DFT results

Within PBE, LiYZr2O6 in Amm2, orthorhombic is found to have a lowest optical phonon at the zone centre (negative if imaginary) of -183.5 cm⁻¹.

Ni2AuSn in Fm-3m, cubic was studied in PBEsol, where its lowest optical phonon at the zone centre (negative if imaginary) equals 134.8 cm⁻¹.